With transition-state theory on optB88-vdW//r2SCAN+rVV10, we obtain for the reaction O-[C3H9Si]* + MoCl5 → O-MoCl4* + [C3H9Si]Cl at a full inhibitor layer of (dimethylamino)trimethylsilane (bound by SiMe3(NMe2) + H* → SiC3H9* + C2H7N; 3.1 per nm²), less one molecule per cell, on hydroxyl-covered (-111) face of monoclinic-phase HfO2 with 2.3 singly coordinated and 2.3 bridging OH species per nm² (1.31 nm² cell, gas at 10 Pa) (remark: not checked against measurements; other bonds change too; the reference layer relaxed to a lower form; with estimated vibrations) a log10 of the rate constant from the adsorbed state in s⁻¹ at 400 °C of 7.1.